First-principles data

Q: What does transition-state theory on optB88-vdW//r²SCAN+rVV10 (no better than guessing on published processes) give for the initial uptake of tricarbonyl(trimethylenemethane)ruthenium after the inhibitor pentanenitrile (100 Pa; a full layer wherever it stays) on bare Ru(0001) versus methylated amorphous SiO2 (a model of SiOCH), with 2.8 Si-CH3 and 1.4 OH per nm² (precursor at 10 Pa) (remark: r2SCAN+rVV10 missed its lab check on sticking probabilities; first steps on ideal surfaces, not a film's selectivity; one patch of a glass that a learned potential made; the limits are for a further step that takes 1 s or no time; the slab may have a lower form; this approach missed its lab check on selectivity; uptake on Ru(0001) is rough; uptake on SiOCH may be too low)?
A: The lower bound on the base-10 logarithm of the uptake rate on Ru(0001) relative to SiOCH at 350 °C is 7.0 and the upper limit of log10 of the uptake rate on Ru(0001) over that on SiOCH at 350 °C is 10.5.